DFT results

CCSD(T)//PBE0-D3(BJ) run on gas-phase reaction P(OEt)3 + NH3 → P(NH2)(OEt)2 + EtOH (remark: not checked against measurements) finished: enthalpy of reaction at 298 K = 41.5 kJ mol⁻¹
DFT (r2SCAN) run on amorphous InGaZnO4 quenched at 270 K/ps, Zn atom (bonded to 4 O; 3.88 Å from the defect) at an O vacancy holding one H (charge -1; as H on metal; the missing O was bonded to 1 In, 1 Ga and 1 Zn; nearest metals Zn at 1.6 Å, In at 2.0 Å, Ga at 2.5 Å, Zn at 3.1 Å and Zn at 3.5 Å) (remark: not checked against measurements; a learned potential made the glass; it may ionize in a larger cell; metals trap two of the electrons, and in HSE06 such forms are almost never as stable as charge +1; includes a lasting rearrangement of the glass; without the cell's charged background, about 0.2 eV higher per unit of positive charge; with the core hole its sign may differ) finished: initial-state Zn 1s binding energy relative to the average for zinc in the defect-free film = 0.29 eV, initial-state Zn 1s core-level binding energy shift relative to the same atom in the defect-free structure = 0.04 eV